DFT results

fluorinated monoclinic HfO2(-111), with 18.3 F per nm², surface Hf atom (bonded to 4 F and 4 O; 2.2 Å below the adsorbate-free surface's top heavy atom) beside reacted AlHMe2 (split into CH3Al (on F) and CH4 (with no bond to the surface)), coverage 0.76 per nm² by r2SCAN ΔSCF on r2SCAN+rVV10 geometries (remark: its lab check passed, but had no case like this; the surface is metastable, as it has a lower form; other products may be lower; less sure for a transition metal in a compound) → initial-state part of BE(Hf 4f7/2) − BE(substrate Hf 4f7/2) 0.81 eV